[PET-OMAD-S (machine-learned potential)] Cu2CdGeSe2Te2 in Fmm2: V/N = 25.3 Å3/atom
[DFT-HSE06] BaSr3Pt4Te4 in C2/m, +1% axial strain in the [010] direction: V/N = 27.2 Å3/atom
[PET-OMat-S (machine-learned potential)] Co4Ni in Immm, -0.8% biaxial strain in the (100) plane: strain energy per atom = 1.620 meV per atom, average in-plane normal stress (+ tensile, − compressive) = -3.013 GPa
[HSE12s] HfZr6In in Amm2, -0.8% axial strain in the [001] direction: electronic density of states near the Fermi level (within about 0.4 eV) = 0.995 states/eV per atom
[r2SCAN+rVV10] Ni3Sn-type Mn3Sn: magnetic moment = 2.77 μ_B/atom
[DFT-r2SCAN] ThCuPO in P4/nmm: power reflection coefficient at 589 nm = 41.72 %, optical constant n at 589 nm = 4.256, absorption index k at 589 nm = 1.260, optical constant n at 193 nm = 2.495, absorption index k at 193 nm = 1.751
[DFT-r2SCAN] Mo4SiC2P in P-6m2: V/N = 12.8 Å3/atom
[PET-OMat-S (machine-learned potential)] ZrRuCoAl in F-43m (remark: without LO-TO splitting): top zone-centre optical mode = 285 cm^-1
[PBEsol+DMFT] IrMn in P4/mmm, sheared by +2.4% between the [110] and [001] axes: maximum long-time d-shell magnetic moment in the paramagnetic phase = 1.758 Bohr magnetons, max. instantaneous d moment = 2.625 Bohr magnetons, quasiparticle mass enhancement factor m*/mb = 3.411
[WC] D03 Cu3Al, +0.75% biaxial strain parallel to (110): V/N = 12.1 Å3/atom
[r2SCAN+rVV10] BaFeS2O8 in P-3m1, -1.5% axial strain in the [0001] direction: largest local magnetic moment (spin contribution) = 3.606 Bohr magnetons
[HLE17] TlSe-type InGaSe2 in I4/mcm, started as I4cm: electronic density of states near the Fermi level (within about 0.4 eV) = 0.146 states/eV per atom
[SevenNet-0 (machine-learned potential)] CrCu2ZnN in P4/mmm: second-order elastic constant C44 = 28.09 GPa, Poisson's ratio (Voigt–Reuss–Hill average) = 0.406, polycrystalline longitudinal sound velocity = 5.079 km/s, vt (polycrystal) = 2.018 km/s, elastic Debye temperature θD = 299.4 K
[SevenNet-l3i5 (machine-learned potential)] ScPb2TaO6 in P4/mcc: highest Γ-point phonon frequency of the simulation cell = 779.8 cm^-1, ΔE vs. I4/m order = 18.75 meV per atom
[DFT-HSE06] Sr2ZrPdO6 in Fm-3m: V/N = 12.9 Å3/atom
[OFR2] ordered Ta2.5Nb2.5Mn in Pmm2, Pmm2 site ordering, fraction of unlike pairs = 52% (remark: doubtful: it includes the strain energy of another functional's geometry): E_f = 0.00 eV atom⁻¹
[DFT (LDA)] SnClI in Pnma: V/N = 28.6 Å3/atom
[BEEF-vdW] In2Ga3P4Sb in R3m, -1.5% uniaxial strain along [11-20]: strain energy per atom = 1.348 meV per atom, uniaxial stress σ (positive in tension) = -1.248 GPa
[DFT-PBEsol] NaCrSe2 in P-3m1: cell length a = 3.707 angstrom, cell parameter along the c axis = 6.813 angstrom, crystal density = 4.771 g/cm³, average nearest-neighbour interatomic distance = 2.639 angstrom, d_min(Na–first shell) = 2.971 angstrom, d_max from Na to its first coordination shell = 2.971 angstrom
[DFT-HSE06] GaAl5SbAs5 in Pmm2: cell length a = 4.070 angstrom, unit-cell edge length b = 4.070 angstrom, cell parameter along the c axis = 17.24 angstrom, crystal density = 4.077 g/cm³, average nearest-neighbour interatomic distance = 2.480 angstrom, d_min(Al–first shell) = 2.467 angstrom
[DFT (LDA)] NiSbO2 in C2221, opposite spins on successive (001) layers: electronic density of states near the Fermi level (within about 0.4 eV) = 0.431 states/eV per atom, largest local magnetic moment (spin contribution) = 0.774 Bohr magnetons
[DFT-PBEsol] Ti5TeS3 in Cm: electronic density of states near the Fermi level (within about 0.2 eV) = 0.728 states/eV per atom
[MS-B86bl] ordered In0.75Ga0.25Sb in P4/mmm (remark: doubtful): electronic density of states near the Fermi level (within about 0.2 eV) = 0.598 states/eV per atom
[MACE-MPA-0 (machine-learned potential)] BaFeRhO6 in P312 (remark: without LO-TO splitting): top zone-centre optical mode = 575 cm^-1